First-principles data

- a Ga vacancy near the interface of SiO2 on the polar faces of Al0.25Ga0.75N, 5.8 Å into the Al0.25Ga0.75N from interface 1, the metal face, (0001), of Al0.25Ga0.75N against SiO2, at a site bonded to 4 N: HSE06 (remark: one site in one model; not converged with the cell's size; an unsure charge correction; this method missed its lab check) E$_{T}$,vert(-1→-2) − E$_{V}$(Al$_{0.25}$Ga$_{0.75}$N) 2.63 eV, lattice relaxation energy following the vertical -1 → -2 transition 0.69 eV, E$_{T}$,vert(-2→-1) − E$_{V}$(Al$_{0.25}$Ga$_{0.75}$N) 1.34 eV, lattice relaxation energy following the vertical -2 → -1 transition 0.60 eV, ΔQ (-1/-2) 3.6 amu^½ Å
- Al_Si near the Si$_{3}$N$_{4}$/Al$_{0.25}$Ga$_{0.75}$N polar-face interfaces, interface 1, a-Si$_{3}$N$_{4}$ on the metal face of Al$_{0.25}$Ga$_{0.75}$N(0001), 1.7 Å into the Si$_{3}$N$_{4}$, site coordinated by 4 N: HSE06 (remark: one site in one model; this method missed its lab check; includes rebonding) E$_{T}$,vert(0→-1) − E$_{V}$(Al$_{0.25}$Ga$_{0.75}$N) 2.22 eV, lattice relaxation energy following the vertical 0 → -1 transition 1.07 eV, ΔQ (0/-1) 5.5 amu^½ Å